HSE06-D3(BJ)//r2SCAN+rVV10 with a ωB97M-V cluster correction predicts that the reaction O-GaMe2* + MeNH2 → O-GaMe(NHMe)* + CH4 (co-reactant's ligand exchange; following O-H* + GaMe3 → O-GaMe2* + CH4; the grafted Ga is bonded to one O and one OH of the surface) on α-cristobalite SiO2(101) with 4.9 single silanols per nm² (1.63 nm² cell) (remark: r2SCAN+rVV10 missed its lab check on barriers) has a barrier height ΔE‡ referenced to the adsorbed reactant state of 1.49 eV, an E(TS) − E(separated reactants) of 0.30 eV and a transition-state energy relative to the adsorbed products of 0.71 eV.
RPBE//r2SCAN+rVV10 gives the reaction Ge2H6(g) → Ge2H5* + H* (dissociative adsorption; Ge2H5 goes to the Ge adatom and H to the Ge rest atom) at an adatom and the nearest rest atom (bare Ge and bare Ge) on clean germanium (111) surface with a 2×2 array of adatoms (surface supercell of 1.66 nm²) (remark: r2SCAN+rVV10 missed its lab check on barriers; a lower path may exist) a forward reaction barrier from the adsorbed state of 1.04 eV, an apparent barrier referenced to separated reactants of 1.23 eV, an E_a,rev of 1.67 eV and a max(E_j − E_i) over all states i and later states j of the reaction path of 1.23 eV.
rev-vdW-DF2//r2SCAN+rVV10 predicts that the reaction CH3* + H* → CH4(g) (recombinative desorption) at the two atoms of the upper terrace's last dimer (Si-CH3 and Si-H) on stepped Si(001)-(2×1) (rebonded SB steps, otherwise clean) (surface supercell of 4.73 nm²) (remark: r2SCAN+rVV10 missed its lab check on barriers; the steps were kept buckled, though a level form with spins is lower in some methods) has an E_act of 2.66 eV.